{"compound": "Se2F", "space_group": "C2/m", "method": "PET-MAD-S 1.6+D3(BJ) (machine-learned potential)", "lowest zone-center optical phonon frequency (negative if imaginary) [cm⁻¹]": 36.01}
{"compound": "rock-salt SrO", "space_group": "Fm-3m", "system": "-0.8% uniaxial strain along [111]", "method": "r2SCAN+D4", "static relative permittivity": 16.6, "lab value": "unstrained SrO (rocksalt, Fm-3m): static permittivity = 13.1"}
{"compound": "Cu1 In1 Mg1 Pt1", "space_group": "F-43m, #216", "method": "GGA-PBEsol", "c44 [GPa]": 71.60, "unscreened plasma energy averaged over polarisation directions [eV]": 7.788, "ρ × λ (directional average) [10⁻¹⁶ Ω m²]": 9.173, "polycrystalline Poisson's ratio ν (Hill average)": 0.389}
{"compound": "SnTeS4", "space_group": "P2/m", "method": "rVV10", "lowest zone-center optical phonon frequency (negative if imaginary) [cm⁻¹]": 62.65}
{"compound": "Au1 Cd1 Ni2", "space_group": "P4/mmm, #123", "system": "ε = +1% along [100], all other strain components zero", "method": "PET-MAD-S 1.6 (machine-learned potential)", "remark": "without LO-TO splitting", "highest phonon wavenumber at q = 0 (without LO–TO splitting) [cm⁻¹]": 219}
{"compound": "As1 Cd1 Pt5", "space_group": "P4/mmm, #123", "method": "DFT-LDA", "formation energy from the elements [eV atom⁻¹]": -0.18}
{"compound": "stannite Cu2ZnSiTe4", "system": "biaxially strained by -2.4% in the (100) plane", "method": "HSE", "V/N [Å3/atom]": 26.2}
{"compound": "Ag1 Ca1 Cu1 Si2", "space_group": "I-4m2, #119", "method": "GGA-PBEsol", "remark": "without LO-TO splitting", "highest phonon wavenumber at q = 0 (without LO–TO splitting) [cm⁻¹]": 441}
{"compound": "Mo5 Nb2 Ta4 W1", "space_group": "I4/mmm, #139", "method": "PET-OMat-S (machine-learned potential)", "V/N [Å3/atom]": 16.9}
{"compound": "rock-salt ScP", "space_group": "Fm-3m, #225", "method": "TM", "electronic density of states near the Fermi level (within about 0.2 eV) [states/eV per atom]": 0.123}
{"compound": "As1 Cd2 Ge2 P3", "space_group": "C2, #5", "method": "PET-MAD-S 1.6 (machine-learned potential)", "Voigt–Reuss–Hill shear modulus [GPa]": 33.21, "VRH Young's modulus [GPa]": 85.65, "largest normal-mode wavenumber at the simulation cell's Brillouin-zone center [cm⁻¹]": 365.4, "mixing energy relative to CdGeP2 and CdGeAs2 in the I-42d structure [meV/atom]": 2.084, "polycrystalline Poisson's ratio ν (Hill average)": 0.290, "polycrystalline longitudinal sound velocity [km s⁻¹]": 4.820}
{"compound": "Cd3 Mg1 Se1 Te3", "space_group": "Pmm2, #25", "method": "GGA-PBEsol", "calculated E_g^dir [eV]": 0.849}
{"compound": "TaZr3C4", "space_group": "Pm-3m", "system": "on the lattice of TaTi3C4", "method": "r²SCAN", "mean distance to the closest neighbouring atom [angstrom]": 2.183, "average distance from the Zr site to its 6 nearest neighbors [angstrom]": 2.183}
{"compound": "2H-CrS2", "method": "rVV10", "lowest zone-center optical phonon frequency (negative if imaginary) [cm⁻¹]": 24.66}
{"compound": "Cl1 I3 Ti1", "space_group": "P6_3mc, #186", "system": "1.5 GPa", "method": "DFT-LDA", "V/N [Å3/atom]": 33.0}
{"compound": "Be1 Ru3 Ti4", "space_group": "Im-3m, #229", "method": "PET-OMAD-S (machine-learned potential)", "polycrystalline transverse sound velocity [km s⁻¹]": 3.361, "Debye temperature Θ_D from the average sound velocity [K]": 465.2}
{"compound": "O4 Si1 Sn1", "space_group": "Cmmm, #65", "system": "+3% shear, axes [001] and [010]", "method": "r2SCANh", "calculated E_g^dir [eV]": 3.926}
{"compound": "Bi2 In5 O14 Y1", "space_group": "C2/m, #12", "method": "GW (G0W0@HSE06)", "calculated electronic band gap [eV]": 1.89}
{"compound": "O7 P2 Sr2", "space_group": "C2/m, #12", "method": "r2SCAN+D4", "calculated E_g^dir [eV]": 5.866}
{"compound": "Al1 Cu1 O6 Sn2", "space_group": "R3, #146", "system": "8 GPa", "method": "SOGGA", "electronic density of states near the Fermi level (within about 0.2 eV) [states/eV per atom]": 0.654}
{"compound": "Si5 Sn1", "space_group": "P3m1, #156", "method": "r²SCAN", "V/N [Å3/atom]": 22.4}
{"compound": "Ba2 Cu1 O3", "space_group": "Immm, #71", "method": "LDA+U", "electronic density of states near the Fermi level (within about 0.2 eV) [states/eV per atom]": 0.119}
{"compound": "Ba1 Ca1 S2", "space_group": "P6_3/mmc, #194", "method": "MACE-MPA-0+D3(BJ) (machine-learned potential)", "remark": "without LO-TO splitting", "highest phonon wavenumber at q = 0 (without LO–TO splitting) [cm⁻¹]": 289}
{"compound": "Mo1 Ni1 Ti2", "space_group": "P4/mmm, #123", "method": "EAM (force field)", "B_0 [GPa]": 139}